crystal, case, functional, remark, quadrupole coupling C_Q of ¹⁷O [MHz]
InGaZnO₄ in the amorphous phase, "O atom (bonded to 1 In, 1 Ga and 2 Zn; 3.00 Å from the defect) at an O vacancy holding one H (charge -1; as H on metal; the missing O was bonded to 2 Ga and 1 Zn; nearest metals Ga at 1.9 Å, Zn at 2.5 Å, Ga at 2.9 Å, Ga at 3.1 Å and In at 3.6 Å)", LAK on r2SCAN geometries, "such values missed their lab check; a learned potential made the glass; metals trap two of the electrons, and in HSE06 such forms are almost never as stable as charge +1; includes a lasting rearrangement of the glass", 2.20